Within r²SCAN, Sr4Ce3PuN8 (R-3m) is found to have a net magnetic moment μ of 0.25 μB per atom.
cubic HfWMn4 (No. 216) was studied in r²SCAN, where its net magnetic moment μ equals 0.00 μB per atom.